DFT results

compound; space group; system; method; remark; result
MgZn₂Te₃; Pmm2, #25; neutral magnesium vacancy, simulation box of 24 atoms; PBE+D3(BJ); doubtful: the moment doesn't fit the electron count, so bands are partly filled on this k-mesh; "net spin magnetic moment per cell 0.588 Bohr magnetons; highest spin moment of any atom 0.171 Bohr magnetons"
ScVSi₂; Pmn2₁, #31; neutral silicon vacancy (next to 4 Sc, 2 Si and 3 V), simulation box of 32 atoms; PBE; doubtful: the moment doesn't fit the electron count, so bands are partly filled on this k-mesh; "net spin magnetic moment per cell 1.46 Bohr magnetons; highest spin moment of any atom 0.233 Bohr magnetons"
manganese monoselenide; R3̄m, #166; substitutional chlorine on the selenium site, 1/14 substitution; PBEsol; doubtful; "net spin magnetic moment per cell 0.000 Bohr magnetons; highest spin moment of any atom 3.946 Bohr magnetons"
half-Heusler ScAuSn; F-43m; neutral Sn-on-Au antisite, 24-atom cell; PBEsol; doubtful: the moment doesn't fit the electron count, so bands are partly filled on this k-mesh; "net spin magnetic moment per cell 0.750 Bohr magnetons; highest spin moment of any atom 0.057 Bohr magnetons"
yttrium orthoniobate; P2₁, #4; neutral native yttrium interstitial, simulation box of 24 atoms; LDA; doubtful; "net spin magnetic moment per cell 0.019 Bohr magnetons; highest spin moment of any atom 0.005 Bohr magnetons"
boron nitride; P6̄m2, #187; neutral boron vacancy (site 2 of 2), simulation box of 36 atoms; rev-vdW-DF2; doubtful: the moment doesn't fit the electron count, so bands are partly filled on this k-mesh; "net spin magnetic moment per cell 1.762 Bohr magnetons; highest spin moment of any atom 0.345 Bohr magnetons"
Li₈BC₇; Fmm2, #42; closely spaced dopants; LDA; -; "net spin magnetic moment per cell 2 Bohr magnetons; highest spin moment of any atom 0.183 Bohr magnetons"
zinc monoxide; -; substitutional nitrogen on the oxygen site, N doping level: 12.5%; LDA; doubtful: the moment doesn't fit the electron count, so bands are partly filled on this k-mesh; "net spin magnetic moment per cell 0.589 Bohr magnetons; highest spin moment of any atom 0.269 Bohr magnetons"
Ga₈Se₅S₃; -; neutral gallium vacancy (site 1 of 8) in a sheet, simulation box of 32 atoms; r2SCAN+D3(BJ); doubtful; "net spin magnetic moment per cell 0.333 Bohr magnetons; highest spin moment of any atom 0.070 Bohr magnetons"
MgZn₃O₄; Pmm2, #25; substitutional nitrogen on the oxygen site (next to 2 Mg and 2 Zn), N doping level: 12.5%; PBE; doubtful; "net spin magnetic moment per cell 1 Bohr magnetons; highest spin moment of any atom 0.570 Bohr magnetons"
Ba₂BiTaO₆; Pm, #6; neutral interstitial hydrogen atom, simulation box of 30 atoms; r2SCAN+D3(BJ)-ATM; doubtful: the moment doesn't fit the electron count, so bands are partly filled on this k-mesh; "net spin magnetic moment per cell 0.668 Bohr magnetons; highest spin moment of any atom 0.183 Bohr magnetons"
B3 beryllium selenide; -; neutral interstitial lithium atom, simulation box of 32 atoms; PBEsol+D3; doubtful: the moment doesn't fit the electron count, so bands are partly filled on this k-mesh; "net spin magnetic moment per cell 0.574 Bohr magnetons; highest spin moment of any atom 0.005 Bohr magnetons"
InGaP₂; P3m1, #156; neutral gallium vacancy, simulation box of 36 atoms; LDA; doubtful; "net spin magnetic moment per cell 0.003 Bohr magnetons; highest spin moment of any atom 0.001 Bohr magnetons"
ZnSiN2; P3m1; C substituting for N (next to 1 Si), under +3.6% of biaxial strain in the (0001) plane (on the ordered crystal's own axes), 1 in 18; vdW-DF-C09; doubtful: the moment doesn't fit the electron count, so bands are partly filled on this k-mesh; "net spin magnetic moment per cell 0.778 Bohr magnetons; highest spin moment of any atom 0.284 Bohr magnetons"
CdZn₇S₈; P3m1, #156; substitutional silver on the cadmium site, 1/4 substitution; PBE; doubtful: the moment doesn't fit the electron count, so bands are partly filled on this k-mesh; "net spin magnetic moment per cell 0.556 Bohr magnetons; highest spin moment of any atom 0.095 Bohr magnetons"
Ga2ScInO6; R3; neutral In vacancy, 40-atom cell; PBEsol; -; "net spin magnetic moment per cell 3 Bohr magnetons; highest spin moment of any atom 0.389 Bohr magnetons"
BeMg₂S₂Se; P3m1, #156; neutral beryllium vacancy, simulation box of 24 atoms; r2SCAN; -; "net spin magnetic moment per cell 2 Bohr magnetons; highest spin moment of any atom 0.393 Bohr magnetons"
Ga3Nb3N8; Pm; Zn substituting for Ga (site 2 of 3), 1 in 6; PBE; doubtful; net spin magnetic moment per cell 0.906 Bohr magnetons
silicon(IV) oxide; Fddd, #70; substitutional boron on the silicon site, 1/12 substitution; LDA; -; "net spin magnetic moment per cell 1 Bohr magnetons; highest spin moment of any atom 0.204 Bohr magnetons"
barium lead oxide; Imma, #74; substitutional nitrogen on the oxygen site (4-fold site), N doping level: 8.33%; LAK; -; "net spin magnetic moment per cell 1.042 Bohr magnetons; highest spin moment of any atom 0.720 Bohr magnetons"
lithium bisulfide; Pmc2₁, #26; substitutional phosphorus on the sulfur site (site 1 of 2), 1/8 substitution; r2SCAN; -; "net spin magnetic moment per cell 1 Bohr magnetons; highest spin moment of any atom 0.373 Bohr magnetons"
barium aluminum tantalate; P4/mmm, #123; neutral oxygen vacancy (next to 1 Al and 1 Ta), simulation box of 40 atoms; LDA; doubtful: the moment doesn't fit the electron count, so bands are partly filled on this k-mesh; "net spin magnetic moment per cell 1.088 Bohr magnetons; highest spin moment of any atom 0.306 Bohr magnetons"
InGaAl₄N₆; P3m1, #156; neutral aluminum vacancy (site 2 of 4), simulation box of 36 atoms; PBEsol; doubtful: the moment doesn't fit the electron count, so bands are partly filled on this k-mesh; "net spin magnetic moment per cell 2.363 Bohr magnetons; highest spin moment of any atom 0.483 Bohr magnetons"
CrGaO₃; R3c, #161; substitutional germanium on the gallium site, Ge doping level: 25%; r2SCAN; -; "net spin magnetic moment per cell 12.98 Bohr magnetons; highest spin moment of any atom 3.230 Bohr magnetons"